the aqueous oxidation of the Ge-Sn bond of GeH2(OH)-SnH3 (a cluster model of GeSn) by HO2⁻ (3 further explicit waters, etchant at 1 mol/L, one-step oxidation) was studied in ωB97M-V/C-PCM//B3LYP-D4 (remark: this method missed its lab check), where its Gibbs energy change ΔG for forming the prereaction complex from the separated reactants at 25 °C equals 6.0 kJ mol⁻¹, its Gibbs energy of the transition state relative to the separated reactants (Ge-O forms, Sn-O forms, Ge-Sn breaks, O-O breaks and H transfer, 25 °C) equals 47.8 kJ/mol and its G(product complex) − G(separated reactants) at 25 °C equals -335.2 kJ mol⁻¹.

the aqueous cleavage of the Ti-N bond of Ti(OOH)(OH)2-NHTi(OH)3 (a cluster model of titanium nitride in peroxide) by acid hydrolysis with H3O⁺ (hydrolytic pathway, 1 M etchant, 3 added explicit waters) was studied in ωB97M-V/C-PCM//B3LYP-D4 (remark: this method missed its lab check; includes the metal's uptake of water; the metal may hold too few waters; forms with a further bridge, which can be much lower, were left out), where its Gibbs energy change ΔG for forming the prereaction complex from the separated reactants at 25 °C equals -19.4 kJ mol⁻¹, its Gibbs free energy of activation for Ti–N bond cleavage at 25 °C relative to the separated reactants equals 23.2 kJ mol⁻¹ and its G(product complex) − G(separated reactants) at 25 °C equals -74.5 kJ mol⁻¹.

Within DLPNO-CCSD(T)/CBS//B3LYP-D4 plus ωB97M-V/SMD solvation, hydrolytic cleavage of the silicon–carbon bond of the low-k organosilicate model compound Si(OH)₂F-CH₃ by H₃O⁺ in aqueous acid (associative attack at 1 molar etchant, with 3 more water molecules included explicitly) (remark: this method missed its lab check; probably too high, as the hydronium must stay beside the bond) is found to have a Gibbs energy change ΔG for forming the prereaction complex from the separated reactants at 25 °C of 34.3 kJ mol⁻¹, a ΔG_TS1 relative to the sum of the isolated reactants (Si–O bond making, T = 25 °C) of 71.0 kJ mol⁻¹, a relative Gibbs energy of the intermediate adduct (25 °C, separated reactants taken as zero) of 70.1 kJ mol⁻¹, a free energy of the second transition state (Si–C bond breaking, 2 hydrogen transfers) with respect to the isolated reactants at 25 °C of 202.7 kJ mol⁻¹ and a G(product complex) − G(separated reactants) at 25 °C of -44.5 kJ mol⁻¹.

the aqueous-phase reaction of two molecules of HF with the Si model cluster Si(OH)₃-SiH₃ that breaks the Si–Si bond (3 extra explicit H2O, [preassociated etchant] = 1 M, associative mechanism) was studied in DLPNO-CCSD(T)/CBS//B3LYP-D4 plus ωB97M-V/SMD solvation (remark: this method missed its lab check), where its Gibbs energy change ΔG for forming the prereaction complex from the separated reactants at 25 °C equals 31.5 kJ mol⁻¹, its ΔG_TS1 relative to the sum of the isolated reactants (Si–F bond making, T = 25 °C) equals 69.0 kJ mol⁻¹, its relative Gibbs energy of the intermediate adduct (25 °C, separated reactants taken as zero) equals 42.1 kJ mol⁻¹, its G_TS2 − ΣG(isolated reactants) at 25 °C (cleavage of the Si–Si bond and transfer of H) equals 88.3 kJ mol⁻¹ and its G(product complex) − G(separated reactants) at 25 °C equals -110.3 kJ mol⁻¹.

water-induced Ge–Si bond scission in aqueous Ge(SiH₃)₃-SiH₃ (a molecular model of SiGe) (adduct-free direct route in pure H₂O, 3 explicit waters in addition to the reactants) was studied in ωB97M-V/SMD//B3LYP-D4 (remark: this method missed its lab check), where its Gibbs energy change ΔG for forming the prereaction complex from the separated reactants at 25 °C equals 23.8 kJ mol⁻¹, its Gibbs energy at 25 °C of the activated complex (forming Ge···O, breaking Ge···Si, transfer of H) minus that of the isolated reactants equals 210.8 kJ mol⁻¹ and its G(product complex) − G(separated reactants) at 25 °C equals 40.9 kJ mol⁻¹.

Within ωB97M-V/C-PCM//B3LYP-D4, H₃O⁺-assisted hydrolytic cleavage of the Ge–O linkage of GeF₃-OSiH₃ (a molecular model of SiGe oxide) in water (3 further explicit waters, etchant at 1 mol/L) (remark: this method missed its lab check) is found to have a Gibbs energy change ΔG for forming the prereaction complex from the separated reactants at 25 °C of 57.7 kJ mol⁻¹ and a G(product complex) − G(separated reactants) at 25 °C of 5.7 kJ mol⁻¹.

the wet-etch step in which HF in water breaks the Ta-O bond of the Ta₂O₅ cluster model TaO(OH)₂-OTaO(OH)₂ (3 additional explicit water molecules, 1 M etchant, pathway in which the metal first binds the incoming group) was studied in ωB97M-V/SMD//B3LYP-D4 (remark: this method missed its lab check; includes the metal's uptake of water; the metal may hold too few waters; forms with a further bridge, which can be much lower, were left out), where its Gibbs energy change ΔG for forming the prereaction complex from the separated reactants at 25 °C equals -42.0 kJ mol⁻¹, its ΔG_TS1 relative to the sum of the isolated reactants (Ta–F bond making, T = 25 °C) equals -23.1 kJ mol⁻¹, its free-energy difference at 25 °C (first intermediate, with the bond intact and a non-water entering group attached to the metal, minus separated reactants) equals -131.5 kJ mol⁻¹, its ΔG(TS2, 2 H transfers) vs. separated reactants at 25 °C equals -56.1 kJ mol⁻¹, its relative free energy of the bond-intact second intermediate bearing a new non-aqua ligand on the metal (25 °C, sum of isolated reactants set to zero) equals -105.0 kJ mol⁻¹ and its G(TS3, Ta-O breaking) − ΣG(isolated reactants) at 25 °C equals -37.4 kJ mol⁻¹.

the aqueous cleavage of the Y-O bond of Y(OH)2(H2O)-OSi(OH)3 (a cluster model of a silicate of Y) by F⁻ (3 further explicit waters, etchant at 1 mol/L, a path on which the metal first binds the new group) was studied in PBE0-D3(BJ)/SMD//B3LYP-D4 (remark: this method missed its lab check; includes the metal's uptake of water; the metal may hold too few waters; forms with a further bridge, which can be much lower, were left out), where its Gibbs energy change ΔG for forming the prereaction complex from the separated reactants at 25 °C equals -29.9 kJ mol⁻¹, its ΔG_TS1 relative to the sum of the isolated reactants (Y–F bond making, T = 25 °C) equals -6.6 kJ mol⁻¹, its free-energy difference at 25 °C (first intermediate, with the bond intact and a non-water entering group attached to the metal, minus separated reactants) equals -45.9 kJ mol⁻¹, its ΔG(TS2, 2 H transfers) vs. separated reactants at 25 °C equals -29.8 kJ mol⁻¹, its relative free energy of the bond-intact second intermediate bearing a new non-aqua ligand on the metal (25 °C, sum of isolated reactants set to zero) equals -25.9 kJ mol⁻¹ and its G(product complex) − G(separated reactants) at 25 °C equals -19.5 kJ mol⁻¹.

Within LC-ωPBE-D3(BJ)/SMD//B3LYP-D4, the aqueous cleavage of the Si-O bond of SiF3-OH by OH⁻ (associative attack at 1 molar etchant, with 3 more water molecules included explicitly) (remark: this method missed its lab check) is found to have a Gibbs energy change ΔG for forming the prereaction complex from the separated reactants at 25 °C of -42.5 kJ mol⁻¹, a G(TS1) − ΣG(isolated reactants) at 25 °C (Si–O bond formation and 2 H transfers) of -0.1 kJ mol⁻¹, a ΔG of the first intermediate (adduct) vs. separated reactants at 25 °C of -73.5 kJ mol⁻¹, a ΔG of TS2 vs. separated reactants (Si–O formation, 25 °C) of -34.7 kJ mol⁻¹, a ΔG(IM2) relative to isolated reactants (adduct, T = 25 °C) of -39.5 kJ mol⁻¹ and a ΔG‡ of TS3 (step with 2 H transfers) with respect to the separated reactants at 25 °C of -12.5 kJ mol⁻¹.

Si–O bond cleavage at SiF₂-O in the SiF₂O(SiH₂O)₂ ring (a cluster model of strained SiO₂) by HF in aqueous solution (associative attack at 1 molar etchant, with 3 more water molecules included explicitly) was studied in r²SCAN-D4/SMD//B3LYP-D4 (remark: this method missed its lab check), where its Gibbs energy change ΔG for forming the prereaction complex from the separated reactants at 25 °C equals 16.8 kJ mol⁻¹, its G(TS1) − ΣG(isolated reactants) at 25 °C (Si–F bond formation and 2 H transfers) equals 36.2 kJ mol⁻¹, its relative Gibbs energy of the intermediate adduct (25 °C, separated reactants taken as zero) equals 19.5 kJ mol⁻¹, its ΔG‡ of the second TS (Si–O scission with H transfer, 25 °C) measured from the separated reactants equals 33.3 kJ mol⁻¹ and its G(product complex) − G(separated reactants) at 25 °C equals 3.8 kJ mol⁻¹.

the aqueous oxidation of the Si-H bond of Si-H on the dimer of a nine-atom cage cut from Si(100) and capped with H (a cluster model of silicon) by peracetic acid (3 further explicit waters, etchant at 1 mol/L, one-step oxidation) was studied in ωB97M-V/C-PCM//B3LYP-D4 (remark: this method missed its lab check), where its Gibbs energy change ΔG for forming the prereaction complex from the separated reactants at 25 °C equals 32.6 kJ mol⁻¹ and its G(product complex) − G(separated reactants) at 25 °C equals -379.2 kJ mol⁻¹.

Within PBE0-D3(BJ)/SMD//B3LYP-D4, NH₂O⁻-mediated Si–Si scission of SiH₃-SiH₃ (a cluster representing silicon) in aqueous medium (3 further explicit waters, etchant at 1 mol/L) (remark: this method missed its lab check) is found to have a Gibbs energy change ΔG for forming the prereaction complex from the separated reactants at 25 °C of 23.2 kJ mol⁻¹ and a G(product complex) − G(separated reactants) at 25 °C of -55.4 kJ mol⁻¹.